GaF3(01-12) (5-fold-coordinated site), reaction Ga* + F* + HBr(g) → GaBr* + HF(g) at a top Ga atom (originally bonded to 5 F), 2.01 nm^2 surface supercell
functional: HSE06-D3(BJ)//r2SCAN+rVV10
remark: not checked against measurements; a state may be metastable
energy change on ligand uptake: -0.32 eV

HfF4 (-111) surface, reaction Hf(acac)2* + F* + Sn(acac)2(g) → Hf(acac)3* + SnF(acac)(g) at a top Hf atom (originally bonded to 6 F), 1.78 nm^2 surface supercell
functional: ωB97M-V//r2SCAN+rVV10
remark: not checked against measurements; a state may be metastable
energy change on ligand uptake: 0.24 eV